Simulation summary

La₂Y₂Rh₃ [#199] | DFT (r2SCAN) | g(EF): 0.55 per eV per atom
ScTiSi [#189] | DFT (r2SCAN) | electric field gradient Vzz at Sc: -0.91 ×10²¹ V/m² | (Vxx − Vyy)/Vzz at the Sc site: 0.74 | size of the Sc NMR quadrupolar coupling CQ: 4.83 MHz | maximum scandium nuclear quadrupole resonance (NQR) frequency: 0.973 MHz | electric field gradient Vzz at Ti: -2.39 ×10²¹ V/m² | (Vxx − Vyy)/Vzz at the Ti site: 0.14
MnPd₂O₆ [#58] | DFT (r2SCAN) | electron effective mass: 0.72 m₀
Sr₂MgZn₃Ge₄ [#115] | DFT (r2SCAN) | absorptive part ε2 of the interband dielectric function averaged from 800 to 2500 nm: 11
CaNi₄In [#216] | DFT (r2SCAN) | bulk modulus K: 126 GPa
La₂CuCdAs₂O₂ [#115] | DFT (r2SCAN) | reflectivity at 450 nm: 31 % | reflectivity at 550 nm: 24 % | reflectivity at 633 nm: 20 % | reflectivity at 650 nm: 20 %
C5H6ClN3O2 [P-1] | r²SCAN+rVV10 | m*_DOS (electrons): 5.5 m₀ | CB effective density of states at 300 K: 3.2e+20 per cm³ | E_CB2 − E_CB1: 0.15 eV | hole effective mass mh*: 8.2 m₀ | valence band DOS mass: 12 m₀ | effective DOS Nv (T = 300 K): 1e+21 per cm³
CsBaTmCl₆ [#163] | r²SCAN+rVV10 | average volume per atom: 36.9 A^3/atom
Mg₆MnCrO₈ [#123] | r²SCAN+U | μ_Mn: 4.20 Bohr magnetons | μ_Cr: 3.19 Bohr magnetons
Sr3PtIn [C2/m] | DFT (r2SCAN) | g(EF): 0.52 per eV per atom
La2BeGa2O7 [P-421m] | DFT (r2SCAN) | valence-band separation Ev1 − Ev2: 0.00 eV
Pr4Ga2O9 [P21/c] | DFT (r2SCAN) | m*_DOS (electrons): 0.49 m₀ | CB effective density of states at 300 K: 8.7e+18 per cm³ | E_CB2 − E_CB1: 0.82 eV | hole effective mass mh*: 11 m₀ | valence band DOS mass: 9.5 m₀ | effective DOS Nv (T = 300 K): 7.4e+20 per cm³
C₁₆H₁₅NO₃ [#2] | r²SCAN+rVV10 | Bader partial charge averaged over C sites: 0.22 e | Bader partial charge averaged over H sites: 0.05 e | Bader partial charge averaged over O sites: -1.11 e | Bader partial charge averaged over N sites: -1.04 e
Ag3Zn3Ga2 [C2/m] | DFT (r2SCAN) | imaginary part of the dielectric constant due to interband transitions at 0.5 eV: 142 | imaginary part of the dielectric constant due to interband transitions at 0.75 eV: 99 | imaginary part of the dielectric constant due to interband transitions at 1 eV: 66 | imaginary part of the dielectric constant due to interband transitions at 1.25 eV: 47 | imaginary part of the dielectric constant due to interband transitions at 1.5 eV: 35 | imaginary part of the dielectric constant due to interband transitions at 2 eV: 24
C4H6N2O [Fdd2] | r²SCAN+rVV10 | electron effective mass: 6.40 m₀
MgIrGe2 [Cmcm] | DFT (r2SCAN) | ρ × λ (worst axis): 25.5 ×10⁻¹⁶ Ω m²
K2Pu2SnS6 [C2/m] | r²SCAN+rVV10 | electron effective mass: 0.44 m₀
Sc₆CrBi₂ [#189] | DFT (r2SCAN) | heat of formation: -0.45 eV per atom
C₈H₅NO₃ [#14] | r²SCAN+rVV10 | C 2p electron count per atom (filled states): 2.6 | C 2p-band center vs. VBM (occupied states): -5.48 eV | H 1s electron count per atom (filled states): 0.7 | H 1s-band center vs. VBM (occupied states): -6.89 eV | O 2p electron count per atom (filled states): 4.2 | O 2p-band center vs. VBM (occupied states): -5.34 eV
Sc3ZrN3 [I-43m] | DFT (r2SCAN) | bulk modulus K: 165 GPa
C7H8Br2 [P-1] | r²SCAN+rVV10 | electron effective mass: 3.10 m₀
LaAu [#62] | DFT (r2SCAN) | Fermi-level density of states g(EF) in the presence of SOC: 0.66 per eV per atom
Ti₄ZnN₂ [#63] | DFT (r2SCAN) | Ti 3d electron count per atom (filled states): 2.8 | band center ε_3d − EF of occupied Ti states: -2.27 eV | Zn 3d electron count per atom (filled states): 9.9 | band center ε_3d − EF of occupied Zn states: -7.47 eV | N 2p electron count per atom (filled states): 4.2 | band center ε_2p − EF of occupied N states: -5.18 eV
CaAg2Au2 [I4/mmm] | DFT (r2SCAN) | Ca 3d partial density of states at the Fermi level per eV per Ca atom: 0.32 | Ag 4d partial density of states at the Fermi level per eV per Ag atom: 0.049 | Au 5d partial density of states at the Fermi level per eV per Au atom: 0.057